Simulation summary

crystal & method & valence band step from BaSnO3 to SrMg2Sb2 [eV] & conduction band step from BaSnO3 to SrMg2Sb2 [eV] \\
\hline
SrMg2Sb2(0001)/BaSnO3(110) & r²SCAN+rVV10 with HSE06 band edges & 3.01 & 1.72 \\